## free pair of neutral oxygen and tungsten atoms, most stable electronic state found, E = 0 for the dissociated atoms
scalar-relativistic MP2 results
remark: not checked against measurements; lacks spin-orbit coupling, which matters here
pair potential V(r) at r = 1.4 Å: -4.437 eV
pair potential V(r) at r = 1.5 Å: -6.640 eV

## hydroxylated α-Al2O3(0001), with 15.3 bridging OH per nm², ordered monolayer of the silanetriol C6H8O3Si (O-H* + R-Si(OH)3 → O-Si(OH)2R* + H2O, R = phenyl)
BEEF-vdW on rev-vdW-DF2 geometries results
remark: not checked against measurements; the silanes aren't cross-linked; a small difference, which magnifies errors
energy change per molecule added on taking the packing density from 3.41 to 5.11 per nm² (negative if energy is released): 2.9 eV

## amorphous InGaZnO4, Ga atom (with a share of the trapped electrons; neighbours O at 1.94, 1.94, 1.96 and 2.03 Å; nearest metal Ga at 2.49 Å; 2.66 Å from the defect) at an O vacancy holding one H (charge -1; as H on metal; the missing O was bonded to 2 Ga and 1 Zn; nearest metals Ga at 1.9 Å, Zn at 2.1 Å, Ga at 2.7 Å, Ga at 3.1 Å and Zn at 3.4 Å)
DFT (r2SCAN) results
remark: such values missed their lab check; a learned potential made the glass; it may ionize in a larger cell; metals trap two of the electrons, and in HSE06 such forms are almost never as stable as charge +1
C_Q(⁷¹Ga): -16.8 MHz
EFG asymmetry parameter η: 0.51

## dissociative electron attachment to gas-phase MoH2F yielding F⁻ and MoH2
CCSD(T)//ωB97X-D3(BJ) results
remark: not checked against measurements
thermodynamic threshold (T = 0 K): 1.84 eV

## H–Si(100)(2×1) with one Si–H bond per dimer atom, gain peak (mostly the symmetric C-H stretch of CH3 bonded to N) in the infrared difference spectrum (after less before, reacting groups only, field normal to the surface, 20 cm-1 line width) of the step Si-H* + Hf(NEtMe)4 → Si-NEtMe* + HfH(NEtMe)3, 1.2 nm² surface cell
r2SCAN+rVV10 results
remark: not checked against measurements; this method's intensities are noisy on Si and Ge, and weak ones by twofold or more; the product may have lower forms
integrated absorption intensity A gained per cell, as for one IR line of equal height: 12 km/mol

## dried amorphous SiO2, with strained, exposed Si and 1.4 free OH per nm², C atom (bonded to 2 H and 2 C; C-C 1.52 Å) of intact adsorbed BuPO3H2, coverage 0.69 per nm²
HSE06 ΔSCF on r2SCAN+rVV10 geometries results
remark: its lab check passed, but had no case like this; one small patch, and a learned potential made the glass; the surface is metastable, as it has a lower form; at best metastable, as a reacted form is lower
C 1s core-electron binding energy (CEBE) from the adsorbate-free substrate's vacuum level on a scale anchored to one measured line: 291.21 eV

## gaseous RuClBr3, name: tribromochlororuthenium
binary-encounter-Bethe (BEB) theory on Hartree-Fock orbitals with an ωB97M-V threshold results
remark: not checked against measurements; Hartree-Fock's electronic state may differ from DFT's
total EI cross section (70 eV): 18.6 Å²
total EI cross section (100 eV): 17.8 Å²
total EI cross section (200 eV): 13.8 Å²
total EI cross section (500 eV): 7.96 Å²
total EI cross section (1000 eV): 4.79 Å²

## gas-phase ion-pair formation e⁻ + acnac → CH3C(O)CHC(CH3)N⁺ (rearranged) + CH3⁻ + e⁻, parent molecule: the neutral radical of the 4-methylamino-3-penten-2-onato ligand
PBE0-D3(BJ)//ωB97X-D3(BJ) results
remark: not checked against measurements
thermodynamic threshold (T = 0 K): 8.77 eV

## Mo at the Rh(111)/β-Si3N4(0001) coincidence interface, area per solute 1.56 nm², supercell with 25:3 surface cells, rotation angle 30°, in-plane strains in Si3N4 of 2% and 2%
DFT (r2SCAN) results
remark: this method missed its lab check; an idealized interface, with no sites tried inside the Si3N4; the host has moments that may be an artifact; includes a transfer of charge that parted faces wouldn't have
free-surface minus interface segregation energy per solute atom (Rice-Wang, negative = embrittling), with the solute on the Si3N4 fracture surface: 2.21 eV
change in work of separation per unit area, solute on the Si3N4 fracture surface: 0.23 J/m²

## baddeleyite-type hafnium(IV) oxide, Ta_Hf, charge -1, spin 1, about C1 symmetry, nucleus: O with 3 Hf at 2.12 to 2.21 Å and 1 Ta at 2.24 Å, 2.24 Å from the atom with the most spin
PBEsol on HSE06 geometries results
isotropic ¹⁷O HFCC: 1.95 MHz
¹⁷O anisotropic HFCC A_aniso (A∥ = A_iso + 2A_aniso): 1.04 MHz
¹⁷O quadrupole coupling constant: -1.34 MHz
integrated spin magnetization in the atom's Voronoi volume: 0.053 electrons

## In2S3 monolayer (α-In2Se3 prototype), under +2% biaxial strain, relaxed from a polar initial structure, fourfold-coordinated metal at the bottom and sixfold-coordinated metal on top
DFT (r2SCAN) results
remark: not checked against measurements
lattice parameter a: 3.966 Å
height difference h between the uppermost and lowermost atomic planes: 6.24 Å
height of the middle anion above the metals' mean: 0.391 Å
vertical 2D polarization (up is positive): -13.94 pC/m
electrostatic potential jump across the slab, top minus bottom vacuum: -1.575 V
mean in-plane 2D stress (positive if tensile): 2.20 N/m

## loss of one H atom from adsorbed CH3CH2CH2CH3 to the Ir(211) surface, leaving CH3CH2CH2CH2* and H*
optB88-vdW//rev-vdW-DF2 results
remark: the same calculation in rev-vdW-DF2 missed its lab check
forward barrier E_a,fwd, referenced to the adsorbed reactant: 0.42 eV
saddle-point energy with respect to the gaseous reactant: -0.34 eV

## gas-phase reaction InMe2(OiPr) → InMe2 + OiPr
ωB97M(2)//PBE0-D3(BJ) results
remark: not checked against measurements
ΔH_diss(298 K) of the bond: 346.4 kJ mol⁻¹

## amorphous Ga2O3, O atom (neighbours Ga at 1.82 Å (which has 4 O), Ga at 1.91 Å (5 O), Ga at 1.93 Å (5 O); 2.64 Å from the defect) at an O vacancy (charge +2; the missing O was bonded to 3 Ga; nearest metals Ga at 2.6 Å, Ga at 2.8 Å, Ga at 2.8 Å, Ga at 3.0 Å and Ga at 3.2 Å), 1 eV broadening, energy scale calibrated to ZnO's measured peak
r2SCAN with half a core hole results
remark: not checked against measurements; a learned potential made the glass
maximum cross-section σ_max of the 1st of 3 O K-edge absorption peaks: 1.69 Mb
maximum cross-section σ_max of O K-edge absorption peak 2 of 3: 0.74 Mb
σ_abs at the 3rd of 3 O K-edge peaks: 0.75 Mb

## tetragonal (P42/nmc) ZrO2 with Sr on 3.12% of the cation sites and compensating vacancies on 1.56% of the O sites, clamped to the polar phase's (001) plane at -3% biaxial strain, in its own lowest orientation, one quasi-random Zr31SrO63 cell
r2SCAN+rVV10 results
effective CN of Sr: 6.8
mean Sr bond length: 2.411 Å
effective CN of Zr: 6.5
mean Zr bond length: 2.134 Å
effective CN of O: 3.3
mean O bond length: 2.137 Å

## single Au adatom at a B-type step on Au(111)
transition-state theory on RPBE with r2SCAN+rVV10's prefactor results
remark: the same calculation in r2SCAN+rVV10 missed its lab check on barriers; the prefactor is assumed, and may be tenfold off
per-path rate constant for interlayer exchange down the step at 25 °C: 1.2e+06 s⁻¹
per-path rate constant for interlayer exchange down the step at 100 °C: 2e+07 s⁻¹
per-path rate constant for interlayer exchange down the step at 250 °C: 4.9e+08 s⁻¹
per-path rate constant for interlayer exchange down the step at 400 °C: 2.9e+09 s⁻¹

## bare Co(0001), reaction Hf(NMe2)4 → C8H23HfN4* + H* (by C-H scission; Hf(NMe2)4 = tetrakis(dimethylamido)hafnium) at a full inhibitor layer of ethanol (bound by EtOH → C2H5O* + ½ H2; 5.4 per nm²), 1.47 nm² cell
r2SCAN+rVV10 results
remark: not checked against measurements; an unconfirmed saddle; the inhibitors move aside, over an unknown barrier
transition-state energy relative to the separated reactants: 1.06 eV
activation barrier from the adsorbed state: 1.73 eV

## 4H-carborundum [P6_3mc], S_C, 4H, hex. C site, net charge +2, 1E+20 defects/cc, excl. free-carrier scattering
r2SCAN + T-matrix and Boltzmann transport results
remark: this method missed its lab check on dopants that give free carriers; the defect's scattering is probably a little low
average phonon-defect scattering rate at 2 THz due to force-constant changes only: 0.031 ns⁻¹
average phonon-defect scattering rate at 3 THz due to force-constant changes only: 0.17 ns⁻¹
average phonon-defect scattering rate at 4 THz due to force-constant changes only: 0.63 ns⁻¹
average phonon-defect scattering rate at 6 THz due to force-constant changes only: 5.2 ns⁻¹
average phonon-defect scattering rate at 8 THz due to force-constant changes only: 57 ns⁻¹
average phonon-defect scattering rate at 12 THz due to force-constant changes only: 51 ns⁻¹

## wz-AlN:Zn,Ti with 8.33% Zn and 8.33% Ti as percentages of all cation sites, fully relaxed, one Al40Zn4Ti4N48 SQS, uniform switching through the layered hexagonal (P6_3/mmc) structure
r2SCAN+rVV10 results
remark: this method missed its lab check; real films switch at far lower fields
intrinsic switching field from the maximum slope of the energy path, forward: 24.6 MV/cm
E_c (intrinsic, max. path slope, backward): 23.6 MV/cm

## amorphous oxide with a metal composition of In:Ga:Zn = 5:1:3, O atom (bonded to 1 In, 1 Ga and 1 Zn; 2.45 Å from the defect) at interstitial H (charge -1; as H on metal; nearest metals In at 2.0 Å, In at 2.1 Å, In at 2.3 Å, Zn at 2.8 Å and Ga at 3.4 Å)
DFT (r2SCAN) results
remark: not checked against measurements; a learned potential made the glass; usually not the lowest form at this charge; without the cell's charged background, about 0.2 eV higher per unit of positive charge; with the core hole its sign may differ
O 1s XPS binding energy shift (initial-state approximation) referenced to the mean of all O sites in the defect-free film: 0.09 eV
initial-state chemical shift of the O 1s XPS binding energy from the same atom's defect-free value: 0.17 eV

## lone Ni atom on free-standing graphene with a divacancy edge-decorated by one H per rim atom (4 rim atoms)
rev-vdW-DF2 on r2SCAN+rVV10 geometries results
remark: not checked against measurements; a trap on the path costs more to leave; leaving the opening costs more
permeation barrier across the sheet, referenced to the landing site: 0.33 eV

## near-interfacial O_i defect in an a-Al2O3/a-InGa3Zn2O8 stack, on the a-Al2O3 side, 2.9 Å from interface 2, bonds: 2 O at charge +2, 3 Al at charge -2
HISS results
remark: one site in one model; the same calculation in HSE06 missed its lab check
U_eff (q = +1): 1.57 eV
U_eff (q = 0): 0.79 eV
U_eff (q = -1): -0.30 eV

## an extra O atom in amorphous Ti37Al27C36, in one cell, at the highest saddle of the easiest endless path, with nearby atoms Al 1.80, Al 1.87, Ti 1.96, Ti 2.46 Å away, without zero-point energy
PBEsol on rescaled r2SCAN geometries results
remark: not checked against measurements; for H in metallic glasses such barriers are mostly above the measured ones; a learned potential made the glass
per-atom activation energy of the permeation coefficient with spin-triplet O2 gas as the reference: -3.23 eV

## amorphous In-Ga-Zn oxide (In:Ga:Zn = 2:1:1), Zn atom (with a share of the trapped electrons; neighbours O at 1.94 and 2.07 Å; H at 1.77 Å; nearest metal In at 2.56 Å; 1.47 Å from the defect) at an O vacancy holding one H (charge -1; as H on metal; the missing O was bonded to 2 In and 2 Zn; nearest metals Zn at 1.5 Å, Zn at 2.1 Å, In at 2.5 Å, In at 2.5 Å and In at 2.9 Å)
HSE06 on r2SCAN geometries results
remark: such values missed their lab check; a learned potential made the glass; it may ionize in a larger cell; metals trap two of the electrons, and in HSE06 such forms are almost never as stable as charge +1; includes a lasting rearrangement of the glass
electric quadrupole interaction constant C_Q(⁶⁷Zn): -22.3 MHz
EFG asymmetry parameter η: 0.31

## gas-phase reaction MnCp(CO)2(PMe3) → MnCp(CO)2 + PMe3
PBE0-D3(BJ) results
remark: this method missed its lab check; a ground state's spin is unsure
ΔH_diss(298 K) of the bond: 198.0 kJ mol⁻¹
ΔS(298 K, 1 bar) for the reaction: 207 J/(mol K)

## gas-phase reaction Al(NMe2)2 → Al(NMe2) + NMe2
PBE0-D3(BJ) results
length of the Al-N bond to the dissociating ligand before dissociation: 1.789 Å
summed Wiberg-Mayer bond order to the departing ligand: 0.92
relaxed force constant of the cleaved bond, before cleavage: 346 N/m
Bader fragment charge of the leaving ligand before dissociation: -0.81 e
unrelaxed electronic dissociation energy: 208 kJ mol⁻¹

## pristine Ru(0001), C atom (in C6H14NSi; bonded to 3 H and C; one of 4 alike) of reacted SiH3(NiPr2) (split into C6H14NSi (on Ru) and 3 × H (on Ru)), surface coverage 0.99 nm⁻²
r2SCAN ΔSCF on r2SCAN+rVV10 geometries results
remark: not checked against measurements; other products may be lower
carbon 1s binding energy shift excluding final-state relaxation (measured from C with 3 H and one C as bonded neighbours in SiH3(NiPr2) vapour, aligned to the vacuum level by adding the adsorbate-free work function): 0.92 eV

## amorphous Si3N4 with 4.3×10¹⁴ cm⁻² NH2 and 4.3×10¹⁴ cm⁻² NH, reaction N-H* + MoCl5 → N-MoCl4* + HCl at a full inhibitor layer of pinacolborane (bound by HBpin + H* → BC6H12O2* + H2; 1.7 per nm²), lateral cell area 1.16 nm², under 10 Pa of gas
transition-state theory on HSE06-D3(BJ)//r2SCAN+rVV10 results
remark: not checked against measurements; its edge-sharing tetrahedra may be unusually reactive; its electronic state is in doubt; one patch of a glass that a learned potential made; the slab has a lower form; with estimated vibrations
Arrhenius activation energy of the reaction from the adsorbed state at 400 °C: 0.79 eV
base-10 logarithm of the unimolecular rate constant from the adsorbed state in s⁻¹ at 400 °C: 5.7

## cubic RuAl (ruthenium monoaluminide) [Pm-3m], unsupported 0.75-nm-thick nanosheet with (100) faces, made, 5 atomic layers thick, Al-terminated top and bottom, top side covered with 5.6 ordered Cl adatoms per nm², current in the [010] direction at 300 K
RPBE on rescaled r2SCAN geometries results
remark: not checked against measurements
ballistic conductance per width G/W at -0.2 eV relative to the Fermi level: 8.46 G₀/nm
ballistic conductance per width G/W at -0.1 eV relative to the Fermi level: 7.30 G₀/nm
ballistic conductance per width G/W at +0.1 eV relative to the Fermi level: 4.73 G₀/nm
ballistic conductance per width G/W at +0.2 eV relative to the Fermi level: 5.09 G₀/nm

## reaction Al(hfac)Cl2* → AlCl2* + hfac* on Al-terminated θ-CuAl2(001), hfac: hexafluoroacetylacetonate
harmonic transition-state theory on optB88-vdW//rev-vdW-DF2 results
remark: the same calculation in rev-vdW-DF2 missed its lab check on barriers; the surface itself rearranges; DFT didn't follow the whole path
base-10 logarithm of the per-site reverse rate constant in s⁻¹ at 300 °C and unit coverages: 3.3

## AlH3F* + TaF4* → TaHF4* + AlH2F* on Al3Ta(110) (Al termination)
optB88-vdW//rev-vdW-DF2 results
remark: this method puts whole depositions too far uphill
energy change of the surface reaction, each species adsorbed on its own: -0.27 eV

## Ge (germanium), Al_Ge-N_Ge complex, at the measured lattice, charge 0, atom: Ge with 3 Ge at 2.44 to 2.48 Å and 1 Al at 2.51 Å, 2.5 Å from the defect
HSE06 ΔSCF on r2SCAN geometries results
remark: such values missed their lab check; one k-point can split like atoms by about 0.3 eV
ΔE_B(Ge 2p) relative to the perfect crystal: -0.39 eV